{"formula": "wurtzite AlN:Ca (6.25% of cation sites) with compensating N vacancies (2.08% of N sites)", "case": "zero external stress, single Al45Ca3N47 SQS cell, concerted ferroelectric switching via layered hexagonal geometry", "xc": "DFT-LDA", "remark": "the same calculation in r2SCAN+rVV10 missed its lab check; real films switch at far lower fields", "intrinsic coercive field from the path's steepest slope (forward) [MV/cm]": 24.4, "intrinsic coercive field from the path's steepest slope (backward) [MV/cm]": 25.2}